HSE06 gives ordered In0.25Al0.75P0.75Sb0.25 (P3m1, trigonal) (remark: doubtful) a me* of 0.21 mₑ. HISS gives MgCd2Zn2Te5 (I-4m2) a me* of 0.14 mₑ.